| compound | system | functional | remark | Hf 4f7/2 core ionization energy (relative to the vacuum level of the surface with no adsorbate, calibrated using one experimental peak) [eV] |
|---|---|---|---|---|
| hydroxylated ($\bar{1}$11) surface of monoclinic HfO$_{2}$ with 2.3 terminal and 2.3 bridging OH groups per nm² | surface Hf atom (bonded to 6 O, and to O of the adsorbate; 1.8 Å below the adsorbate-free surface's top heavy atom; one of 3 alike) beside intact adsorbed Ti(OMe)4, 0.76 nm⁻² coverage | HSE06 ΔSCF on r2SCAN+rVV10 geometries | its lab check passed, but had no case like this; its calibration, in a metal, may not carry over; a bond of the surface opens; less sure for a transition metal in a compound | 21.51 |